| crystal | symmetry | system | theory | remark | result |
|---|---|---|---|---|---|
| zinc-blende ZnS | F-43m | interstitial La, in the lowest form on its migration path | DFT-HSE06 | not checked against measurements | relaxation volume for q = +3, EF at the VBM 46.5 Å^3; ΔV_rel (q = +3, EF = EC) 76.9 Å^3 |
| single Al adatom at an Ni-substituted B-type step of Al(111), with every second edge atom replaced by Ni | - | - | RPBE | the same calculation in r2SCAN+rVV10 missed its lab check on barriers; the adatom is metastable, as it's lower once it enters or rearranges the surface; the clean slab's structure differs between functionals; the added element's arrangement is assumed | Ea for hopping along the step foot 0.570 eV |
| pristine bixbyite-type Y₂O₃(111) | - | C atom (in C2H5O; bonded to 2 H, O and C) of reacted EtOH (split into C2H5O (on Y) and H (on O)), adsorbate coverage of 0.52 per nm² | r2SCAN+rVV10 | other products may be lower | internuclear distance of the carbon-hydrogen bond 1.10 Å; internuclear distance of the carbon-oxygen bond 1.41 Å; d(C–C) 1.52 Å; height relative to the topmost heavy atom of the surface before adsorption 1.7 Å |
| bromine-assisted abstraction CH₃OH* + Br* → CH₃O* + HBr* on Mo(321) precovered with 6.3 Br per nm² | - | A = 1.11 nm² | harmonic transition-state theory on r2SCAN+rVV10//rev-vdW-DF2 | the same calculation in rev-vdW-DF2 missed its lab check on clean surfaces' barriers | log10(kf/s⁻¹) at 200 °C, per site at unit coverages 4.4; log10(kf/s⁻¹) at 300 °C, per site at unit coverages 5.9; log10(kf/s⁻¹) at 400 °C, per site at unit coverages 6.9; log10 of the backward rate constant in site⁻¹ s⁻¹ at 300 °C and unit coverages 10.1 |
| clean Ir(111) | - | band of the Ta-Cl stretch of Cl bonded to Ta (one mode per cell) at the reacting site after the step TaCl5 → TaCl4* + Cl*, simulation cell of 1.0 nm² | r2SCAN+rVV10 | not checked against measurements; the product may have lower forms | infrared intensity per cell for polarization perpendicular to the surface 22 km/mol |
| near-interface V_O at Ge(001)/GeO₂, interface model 2 | - | 1.5 Å into the Ge from interface 1, total charge +1, reaction: Ge-H-Ge → Ge-Ge + H on a nearby anion | r2SCAN + harmonic transition-state theory | one path at one site in one model; only H's modes are counted; no tunnelling; not checked against measurements | kH/kD for the forward reaction at 125 °C 1.9; kH/kD for the forward reaction at 400 °C 1.6 |
| amorphous In-Ga-Zn-O (In:Ga:Zn = 2:3:1) | - | O atom (bonded to 3 In and 1 Zn; 3.36 Å from the defect) at interstitial H (charge +1; as a hydroxyl; nearest metals Zn at 2.5 Å, Ga at 2.6 Å, In at 2.6 Å, In at 2.7 Å and In at 2.7 Å) | DFT-r2SCAN | not checked against measurements; a learned potential made the glass; without the cell's charged background, about 0.2 eV higher per unit of positive charge; with the core hole its sign may differ | initial-state chemical shift of the O 1s binding energy from its mean in the defect-free film 0.16 eV; initial-state O 1s core-level binding energy shift relative to the same atom in the defect-free structure 0.10 eV |
| monoclinic ZrO2 | P21/c | Ti on Zr's site next to a vacancy of O, charge 0, spin 1, on the O site with 3 Zr at a mean 2.09 Å, about C1 symmetry, nucleus: Zr with 6 O at 2.04 to 2.16 Å, 4.14 Å from the atom with the most spin | DD-PBE0 on HSE06 geometries | - | ∫(ρ↑ − ρ↓) dV over the atom's Voronoi cell 0.152 electrons |
| amorphous gallium-zinc oxide (5:1 Ga:Zn) | - | Ga atom (with a share of the trapped electrons; neighbours O at 1.86, 1.90 and 1.94 Å; nearest metal Ga at 2.48 Å; 3.92 Å from the defect) at interstitial H (charge -1; as a hydroxyl; nearest metals Ga at 2.4 Å, Ga at 2.5 Å, Ga at 2.5 Å, Ga at 2.7 Å and Ga at 2.9 Å) | DFT-r2SCAN | such values missed their lab check; a learned potential made the glass; metals trap two of the electrons; includes a lasting rearrangement of the glass | C_Q(⁷¹Ga) -24.9 MHz; EFG asymmetry parameter η 0.80 |
| Sn_4/ZnO(101̄0) (wurtzite, bare surface) | - | minimum-energy piled-up or vertical arrangement | r2SCAN+rVV10 | - | minimum intra-cluster Sn-Sn bond length 2.80 Å; shortest adsorbate–O(surface) distance 2.17 Å; qB(cluster) 0.71 e; cluster net spin magnetic moment from Hirshfeld analysis 0.0 μ_B; adhesion energy relative to the free cluster frozen in its supported geometry (positive = bound) 3.86 eV |
| vapor-phase ligand metathesis of Ti(CH₃)Cl₃ with AlH(CH₃)₂ giving TiH(CH₃)Cl₂ and Al(CH₃)₂Cl | - | - | ωB97M-V//ωB97X-D3(BJ) | not checked against measurements | ΔH_rxn at 298 K 10.3 kJ mol⁻¹; reaction Gibbs energy ΔrG at 100 °C and 1 bar 3.9 kJ mol⁻¹; reaction Gibbs energy ΔrG at 200 °C and 1 bar 2.3 kJ mol⁻¹; reaction Gibbs energy ΔrG at 300 °C and 1 bar 0.6 kJ mol⁻¹; reaction Gibbs energy ΔrG at 400 °C and 1 bar -1.0 kJ mol⁻¹ |
| W₂C | #162 | tantalum impurity atoms dissolved, chemical potentials bounded by the elemental phases or spontaneous vacancy formation, competing compounds not considered | DFT-r2SCAN | this method missed its lab check | equilibrium activation energy for diffusion by the W vacancy mechanism, relative to its most stable site (W-rich limit) 4.44 eV; equilibrium Ea for W-vacancy-assisted diffusion from the ground-state site, C-rich 4.40 eV |
| amorphous In-Ga-Zn-O (In:Ga:Zn = 1:3:6) | - | Ga atom (bonded to 4 O at 1.82 to 1.86 Å), pristine, quenched model 6 | HSE06 on r2SCAN geometries | such values missed their lab check; a learned potential made the glass | C_Q(⁷¹Ga) 14.9 MHz |
| [NiF₄(H₂O)₂]⁻(aq) | - | octahedral structure, 2S + 1 = 2 | ωB97M-V/SMD//B3LYP-D4 with no outer waters | - | HOMO level -10.985 eV; energy of the lowest unoccupied molecular orbital (which may be diffuse) -1.691 eV; ΔE_solv (continuum model) -337.0 kJ mol⁻¹; dipole moment (origin at the center of mass) 4.39 D |
| Langmuir–Hinshelwood step Al(CH₃)(a) + H(a) → Al(a) + CH₄(a) on the (111) face of Pt | - | - | rev-vdW-DF2 | this method missed its lab check | activation barrier from reactants adsorbed at infinite separation 1.47 eV |
| amorphous SiO₂ with 4.1 OH/nm² | - | band of the C-C stretch of CH3 bonded to C (mixed with the C-C stretch of CH2 bonded to C and Si; one mode per cell) at the reacting site after the step O-H* + Si(nPr)Cl3 → O-Si(nPr)Cl2* + HCl, simulation cell of 1.5 nm² | r2SCAN+rVV10 | such values missed their lab check in r2SCAN+rVV10; one small patch, and a learned potential made the glass; the product may have lower forms | ν̃_harm 1044 cm-1; harmonic frequency with H replaced by D 862 cm-1 |
| BCl₃ on fluorinated rutile GeO₂(110) (5.6 terminal F and 5.6 bridging F per nm²) | - | undissociated, 0.93 molecules/nm² | r2SCAN+rVV10 | not checked against measurements; depends on the slab's thickness; at best metastable, as a reacted form is lower in r2SCAN+rVV10 | electronic adsorption energy ΔE_ads, exothermic negative -0.37 eV |
| wurtzite GaN | #186 | (Fe_Ga–Ca_Ga) defect complex, charge +1, spin 5/2, about Cs symmetry, nucleus: Fe with 4 N at 1.83 to 1.94 Å, part of the defect and with the most spin | PBEsol on HSE06 geometries | the ground state is unsure; not a gapped ground state in this method | ∫(ρ↑ − ρ↓) dV over the atom's Voronoi cell 3.117 electrons |
| ferroelectric orthorhombic HfO₂ | - | (N_O–N_O) defect complex, charge +3, at a 3-fold site of O and a 4-fold site of O, C1 symmetry, local vibrational mode: the only one, mainly a stretch of N-N | PBEsol at r2SCAN's lattice | its lab check passed, but had no case like this | ν_harm 1874 cm-1 |
| bare (0001) β-Si₃N₄ | - | Al atom (bonded to 3 N of the surface) of reacted AlMe2(OiPr) (split into Al (on N), 2 × CH3 (on Si) and C3H7O (on Si)), adsorbate coverage of 0.67 per nm² | HSE06 ΔSCF on r2SCAN+rVV10 geometries | its lab check passed, but had no case like this; the surface is metastable, as it has a lower form; its calibration, in a metal, may not carry over; other products may be lower | EB(Al 2p3/2) (adsorbate-free surface E_vac = 0, calibrated to one experimental line) 80.37 eV |
| bixbyite In2O3 | Ia-3 | C on O's site next to Sn on In's site, charge 0, spin 1/2, on the In site with 6 O at a mean 2.18 Å, about C1 symmetry, nucleus: In with 5 O at 2.12 to 2.29 Å and 1 C at 2.40 Å, 2.4 Å from the atom with the most spin | PBEsol on HSE06 geometries | - | e²Qq/h of ¹¹⁵In 148 MHz; ∫(ρ↑ − ρ↓) dV over the atom's Voronoi cell 0.061 electrons |
| SiH3(NMe2) adsorbed on bare anatase TiO2(001) | - | undissociated, 0.78 molecules/nm² | HSE06-D3//r2SCAN+rVV10 | not checked against measurements; the real surface's reconstruction is left out; the surface is metastable, as it has a lower form | electronic adsorption energy ΔE_ads, exothermic negative -2.48 eV |
| gas-phase conversion of WH(O)F₃ to WH₂(O)F₂ via protonolysis by H₂ with release of HF | - | - | transition-state theory with Eckart tunneling on PBE0-D3(BJ)//ωB97X-D3(BJ) (ωB97X-V for some structures) | the same calculation in ωB97M-V missed its lab check on rates | log10 k at 100 °C (high-pressure limit, k in cm³ molecule⁻¹ s⁻¹) -32.1; log10 k at 200 °C (high-pressure limit, k in cm³ molecule⁻¹ s⁻¹) -27.9; log10 k at 300 °C (high-pressure limit, k in cm³ molecule⁻¹ s⁻¹) -25.1; log10 k at 400 °C (high-pressure limit, k in cm³ molecule⁻¹ s⁻¹) -23.2 |
| Al₃O₃N glass | - | one triplet O2 molecule, at rest in the lowest-energy site of one cell, centered 2.13 Å from the nearest atom of the pristine glass, shortest contact O–Al 2.28 Å | r2SCAN+rVV10 | a learned potential made the glass; bonds of the glass change; the search can miss sites where the gas takes an electron or reacts; the gas is partly an ion, which semilocal DFT favours | Bader charge q_mol of the molecule -0.30 e; on-molecule spin as a fraction of the free-molecule spin (S/S_free) 0.87; separation of the bonded atoms in the molecule 1.244 Å; largest single-atom displacement of the glass network 0.59 Å; strain energy E_strain of the host glass 0.40 eV |
| Ru(0001) + 1/4 ML O (hcp hollows, 2×2) | - | band of the antisymmetric C-H stretch of CH3 bonded to C (mixed with the antisymmetric C-H stretch of CH2 bonded to C and Zn; the lower in wavenumber of 2 such; 3 modes per cell) at the reacting site after the step ZnEt2 → ZnEt* + Et*, simulation cell of 1.0 nm² | r2SCAN+rVV10 | the product may have lower forms | average length of the stretching bonds 1.095 Å; longitudinal interatomic force constant (Cartesian IFC) of the bond 29.1 eV/Å²; contribution of the assigned motion to the band 65 % |
| the reaction Ti(CH3CH(CH3)OH)(NH2)* → Ti(NH2)* + CH3CH(CH3)OH* on N/Ti-terminated TiN(100) | - | - | optB88-vdW//rev-vdW-DF2 | this method puts whole depositions too far uphill | ΔE_rxn (species adsorbed separately) 0.29 eV |
| MgZnSe₂ | #115 | Be_Mg, alloy with ordered site occupancies, growth conditions best suited to forming the defect, μ_Be − μ_Be(elemental) = -1.81 eV, μ_Mg − μ_Mg(elemental) = -2.88 eV | r2SCAN+rVV10 with HSE06 band edges | not checked against measurements | defect formation energy at the valence band maximum (q = +2) 0.49 eV; defect formation energy at the valence band maximum (q = 0) 0.17 eV; defect formation energy with EF halfway between the VBM and CBM 0.17 eV |
| an O vacancy in amorphous In-Zn oxide (In:Zn = 1:2) | - | mean over 9 sites with 1 In + 3 Zn around the O site, Fermi level at the conduction band minimum, against ½O2 | DFT-HSE06 | a learned potential made the glass; not checked against measurements | formation energy at charge +2 2.54 eV |
| clean Co(0001) | - | C atom (bonded to 2 H, C and Ga; C-C 1.52 Å, C-Ga 2.00 Å) of intact adsorbed GaEt3, adsorbate coverage of 1.19 per nm² | r2SCAN ΔSCF on r2SCAN+rVV10 geometries | not checked against measurements; at best metastable, as a reacted form is lower | core-level C 1s binding-energy shift (relative to C bonded to 2 H, C and Ga in gaseous GaEt3, after adding the adsorbate-free surface's work function) -1.25 eV; initial-state part of the C 1s shift (relative to C bonded to 2 H, C and Ga in gaseous GaEt3, after adding the adsorbate-free surface's work function) 0.89 eV; final-state (screening) part of the C 1s shift (relative to C bonded to 2 H, C and Ga in gaseous GaEt3, after adding the adsorbate-free surface's work function) -2.14 eV |
| V₂AlC | #194 | Mn diffusion by exchange with a vacancy, Al-site substitutional–vacancy pair, vacancy also on the Al site | optB86b-vdW on r2SCAN geometries | not checked against measurements; activation energies built on it missed their lab check | Em in the (001) plane 0.91 eV; E_saddle,max (solute hops) − E_min (solute–vacancy pair) 0.91 eV |
| Al substitution for Si at the Si-terminated CoSi₂(111) ∥ N-terminated wurtzite AlN(0001̄) CSL interface | - | substituting for Si 2.4 Å from the interface plane, one solute atom per 1.10 nm², matched at 9:13 surface cells, rotated by 13.9°, AlN strained by 0.7% and 0.7% | DFT-r2SCAN | not checked against measurements; an idealized interface, with no sites tried inside the AlN | solute segregation energy, referenced to a substitutional site in bulk CoSi₂ (negative values favour segregation) -0.47 eV |
| an extra Mo atom in amorphous GeSe | - | charge +6, Fermi level at mid-gap, mean over cells' lowest sites | HSE06 on r2SCAN geometries | not checked against measurements; a learned potential made the glass; charge or spin leaves the guest in some cells; an electronic state is unsure | solution energy with a gas-phase Mo atom as reference -1.54 eV |